Calculated properties

DFT (PBEsol) run on Ge3Si2C (P3m1), +1% isotropic strain within the (11-20) plane finished: lattice constant a = 3.737 Å, lattice constant c = 9.238 Å, density = 4.285 g/cm³, mean distance to the nearest neighbour = 2.171 Å, shortest distance from Si to its first shell of neighbours = 1.899 Å, longest distance from Si to its first shell of neighbours = 2.429 Å
r2SCAN+D3(BJ) run on ZrCl3 (P6_3/mcm) finished: lattice constant a = 6.347 Å, lattice constant c = 6.004 Å, density = 3.132 g/cm³, mean distance to the nearest neighbour = 2.543 Å, shortest distance from Zr to its first shell of neighbours = 2.543 Å, longest distance from Zr to its first shell of neighbours = 2.543 Å; vs experiment: a = 6.36 Å (β-TiCl3 type, X-ray diffraction); ZrCl3 (phase not stated): density = 3.05 g/cm³
DFT (PBEsol) run on MnFe2Ni9 (Cmmm), -1% isotropic strain within the (001) plane finished: lattice constant a = 4.895 Å, lattice constant b = 14.68 Å, lattice constant c = 3.536 Å, density = 9.078 g/cm³, mean distance to the nearest neighbour = 2.433 Å, shortest distance from Ni to its first shell of neighbours = 2.427 Å
PBE+U run on EuInF5 (P212121) finished: lattice constant a = 4.886 Å, lattice constant b = 7.188 Å, lattice constant c = 12.58 Å
DFT (PBEsol) run on LaScO3 (P6_3/mmc), under uniaxial strain of +1% in the [0001] direction finished: lattice constant a = 3.725 Å, lattice constant c = 12.35 Å, density = 5.191 g/cm³, mean distance to the nearest neighbour = 2.127 Å, shortest distance from Sc to its first shell of neighbours = 2.030 Å, longest distance from Sc to its first shell of neighbours = 2.150 Å; vs experiment: unstrained LaScO3 (perovskite, Pnma): density = 5.786 g/cm³ (from unit-cell volume)
DFT (LDA) run on MnFeNi6 (P4/mmm), +3% uniaxial strain along [001] finished: lattice constant a = 4.842 Å, lattice constant c = 3.559 Å, density = 9.213 g/cm³, mean distance to the nearest neighbour = 2.413 Å, shortest distance from Ni to its first shell of neighbours = 2.406 Å, longest distance from Ni to its first shell of neighbours = 2.477 Å
PBE+U run on CoVRhO4 (Imma) finished: lattice constant a = 6.028 Å, lattice constant b = 6.156 Å, lattice constant c = 8.451 Å
DFT (PBE) run on Ba2SrTi3O9 (Cmmm) finished: lattice constant a = 5.649 Å, lattice constant b = 16.93 Å, lattice constant c = 3.991 Å, density = 5.654 g/cm³, mean distance to the nearest neighbour = 2.154 Å